DFT results

We ran PET-OMat-S (machine-learned potential) on cubic cesium hexafluoronickelate(IV) (space group Fm-3m, #225) and found that its mean lattice thermal conductivity at 300 K is 0.889 W/(m K) and its mean lattice thermal conductivity at 300 K with a single isotope of each element is 0.889 W/(m K).